First-principles data

optB88-vdW//rev-vdW-DF2 gives breakdown of SiHN(CH3)2 already adsorbed on molybdenum (110) into N(CH3)2* and SiH* (remark: not checked against measurements) a reaction energy with each species adsorbed separately of -0.38 eV.
RPBE//rev-vdW-DF2 gives breakdown of Zn(C2H5)2F already adsorbed on tungsten (110) into Zn(C2H5)F* and C2H5* (remark: this method puts whole depositions too far uphill; an adsorbate has partly split) a reaction energy with each species adsorbed separately of -0.95 eV.
ωB97M-V//r2SCAN+rVV10 gives the reaction OH* + HCOOH → O2CH* + H2O on a-SiO2 slab with 4.1 surface OH per nm² (1.45 nm² cell) (remark: not checked against measurements; one patch of a glass that a learned potential made; other bonds change too; the slab has a lower form) an adsorbed-product state energy with respect to the isolated reactants of -0.41 eV, a reaction energy from the separated reactants to the separated products of 0.07 eV and a reaction energy for desorption of the gaseous product of 0.49 eV.
r2SCAN+rVV10 gives the reaction [C2H5S]* + HfCl4 → Cl* + [C2H5S]HfCl3 at a full inhibitor layer of diethyl disulfide (bound by Et2S2 → 2 C2H5S*; 2.5 per nm²) on clean Ru(0001) surface (1.57 nm² cell) (remark: not checked against measurements) a reaction energy from the separated reactants to the separated products of 1.26 eV.
RPBE//rev-vdW-DF2 predicts that Al(N(CH3)2)F2* → Al(N(CH3)2)F* + F* on the Al-terminated RuAl(100) surface (remark: this method puts whole depositions too far uphill) has a reaction energy with each species adsorbed separately of 0.66 eV.
optB88-vdW//rev-vdW-DF2 predicts that the surface dissociation step C2H4(ad) → 2 CH2(ad) on CoSi(100), Co/Si termination (remark: not checked against measurements) has a reaction energy with each species adsorbed separately of 0.61 eV.
r2SCAN+rVV10//rev-vdW-DF2 gives the reaction Ni(CH2CHCH2)(Cp)* → Ni(CH2CHCH2)* + (Cp)* on Ni/Si-terminated NiSi(111) (remark: this method puts whole depositions too far uphill) a reaction energy with each species adsorbed separately of -2.57 eV.
r2SCAN+rVV10//rev-vdW-DF2 gives the reaction chd* → cyclo[CH2CHCHCHCHCH]* + H* on Ru/Si-terminated CsCl-type RuSi(110) (chd: 1,3-cyclohexadiene) (remark: not checked against measurements) a reaction energy with each species adsorbed separately of 0.17 eV.
rev-vdW-DF2 gives CH3CH* ⟶ CH3C* + H* at the Si-terminated (011) facet of PtSi (lattice constants b < a < c) (remark: not checked against measurements; the surface itself rearranges) a reaction energy with each species adsorbed separately of 0.31 eV.
optB88-vdW//rev-vdW-DF2 predicts that the reaction HMe-amd* → Me-amd* + H* on Rh(111) (HMe-amd: N,N'-dimethylacetamidine, Me-amd: N,N'-dimethylacetamidinate) (remark: not checked against measurements) has a reaction energy with each species adsorbed separately of -0.07 eV.
optB88-vdW//r2SCAN+rVV10 predicts that the reaction HfCp(NMe2)3 → Hf(C5H5)(NMe2)2* + NMe2* (HfCp(NMe2)3 = (cyclopentadienyl)tris(dimethylamido)hafnium) at a full inhibitor layer of CF3COOH (bound by CF3COOH → C2O2F3* + ½ H2; 6.1 per nm²), less one molecule per cell, on clean Cu(111) surface (1.48 nm² cell) (remark: not checked against measurements; a surface atom is drawn up, over an unknown barrier; the inhibitors move aside, over an unknown barrier) has an adsorbed-product state energy with respect to the isolated reactants of -0.69 eV.
r2SCAN+rVV10//rev-vdW-DF2 gives the reaction Cu(P(CH3)3)(Cp)* → Cu(Cp)* + P(CH3)3* on Al-terminated θ-CuAl2(001) (remark: this method puts whole depositions too far uphill) a reaction energy with each species adsorbed separately of -0.61 eV.
optB88-vdW//rev-vdW-DF2 predicts that the reaction Ir(Cp)* + O* → Ir* + cyclo[CH(O)CHCHCHCH]* on Ir(111) (remark: this method puts whole depositions too far uphill) has a reaction energy with each species adsorbed separately of 1.05 eV.
r2SCAN+rVV10 gives the reaction Si-O + HF → Si-F + H-O of one molecule with one Si-O bond in SiOₓ glass (x = 1.75, simulated as Si40O70) (at one 1.63 Å bond picked for a low product, with the attacked Si bonded to 4 O, and the leaving O to 2 Si at an angle of 139° to the bond) (remark: this method missed its lab check on reaction energies; the glass is a bond-switching model) a reaction energy relative to the gas-phase molecule and the pristine glass (negative = exothermic) of -1.02 eV.
optB88-vdW//r2SCAN+rVV10 gives the reaction O-[C3H9Si]* + MoO2Cl2 → O-MoO2Cl* + [C3H9Si]Cl at a full inhibitor layer of (dimethylamino)trimethylsilane (bound by SiMe3(NMe2) + H* → SiC3H9* + C2H7N; 3.4 per nm²), less one molecule per cell, on a-InGaZnO4 slab with 6.9 surface OH per nm² (1.16 nm² cell) (remark: not checked against measurements; one patch of a glass that a learned potential made; other bonds change too; the slab has a lower form) an adsorbed-product state energy with respect to the isolated reactants of -0.86 eV and a reaction energy from the separated reactants to the separated products of -0.27 eV.
HSE06-D3(BJ)//r2SCAN+rVV10 predicts that the etch step (*Si)2(*SiH)SiH + F(g) → (*Si)2(*SiH)Si• + HF(g) (F• taking H) on Si(100)-(2×1), with one H on each dimer atom (1.18 nm² cell) (remark: not checked against measurements) has a reaction energy from the separated reactants to the separated products of -2.50 eV, an energy change from the separated reactants to the products as adsorbed, desorption not included of -2.65 eV and a desorption energy of the gaseous reaction product of 0.15 eV.
r2SCAN on r2SCAN+rVV10 geometries predicts that the reaction B-C + H2O → B-OH + H-C of one molecule with one B-C bond in amorphous Si28B24N54C8H10 cell representing SiBCN with 8 at.% H (at one 1.59 Å bond picked for a low transition state, with the attacked B bonded to 2 N and 1 C, and the leaving C to 3 B and 1 Si at angles of 99°, 116° and 126° to the bond) (remark: the same calculation in r2SCAN+rVV10 missed its lab check on reaction energies; the glass is a bond-switching model; this glass's gap and easiest reactions may be those of defects) has a reaction energy relative to the gas-phase molecule and the pristine glass (negative = exothermic) of -1.65 eV.
rev-vdW-DF2//r2SCAN+rVV10 predicts that the etch step (*Si)SiF3 + *Ge-F → *Si + *Ge + SiF4(g) (SiF4 leaving, with a neighbour's F; once the site has reacted with 2 F2) on Si0.5Ge0.5(100) (2×1) reconstruction with one F on each atom of the dimers (at a site where one Si atom starts bonded to F at 1.56, F at 1.59, F at 1.60, Si at 2.34 Å, 1.22 nm² cell) (remark: r2SCAN+rVV10 missed its lab check on desorption; one random arrangement of the alloy) has a ΔE_rxn including desorption of the products of -0.22 eV and a desorption energy of the gaseous reaction product of 0.29 eV.
HSE06-D3(BJ)//r2SCAN+rVV10 predicts that the reaction C2H3O2* + H* → AcOH at a full inhibitor layer of acetic acid (bound by AcOH + NH2* → C2H3O2* + NH3; 4.3 per nm²) on non-crystalline Si3N4 with 4.3 surface NH2 and 4.3 surface NH per square nanometer (1.16 nm² cell) (remark: r2SCAN+rVV10 missed its lab check on layers' densities and losses; its edge-sharing tetrahedra may be unusually reactive; one patch of a glass that a learned potential made; the slab has a lower form) has a reaction energy to the adsorbed products of 1.97 eV, a reaction energy after desorption of the gaseous product of 4.16 eV and a reaction energy for desorption of the gaseous product of 2.19 eV.
optB88-vdW//rev-vdW-DF2 gives the reaction Ti(NH3)Cp2* → Ti(NH3)(Cp)* + (Cp)* on N/Ti-terminated TiN(100) (remark: this method puts whole depositions too far uphill) a reaction energy with each species adsorbed separately of -0.01 eV.
r2SCAN+rVV10//rev-vdW-DF2 predicts that the reaction SiHF2* → SiF2* + H* on Si-terminated C54-TiSi2(111) (remark: not checked against measurements) has a reaction energy with each species adsorbed separately of -0.13 eV.
r2SCAN+rVV10//rev-vdW-DF2 predicts that the reaction Al(CH3CH(CH2)CH3)2(Cp)* → Al(CH3CH(CH2)CH3)(Cp)* + CH3CH(CH2)CH3* on Al-terminated Al3Ti(110) (remark: this method puts whole depositions too far uphill) has a reaction energy with each species adsorbed separately of -0.76 eV.
optB88-vdW//rev-vdW-DF2 predicts that the ring → chain transition of a C6 cluster adsorbed on the silicon-terminated (110) face of Mo3Si (chain-C6: a chain of bare carbon atoms, ring-C6: a ring of bare carbon atoms) (remark: not checked against measurements) has a reaction energy with each species adsorbed separately of -0.88 eV.
r2SCAN+rVV10//rev-vdW-DF2 gives the reaction SiH2N(C(CH3)(NCH3))(CH3)* → SiHN(C(CH3)(NCH3))(CH3)* + H* on Sc/Si-terminated ScSi(010) (axes c < a < b) (remark: not checked against measurements; the program warned about an electronic state) a reaction energy with each species adsorbed separately of -0.26 eV.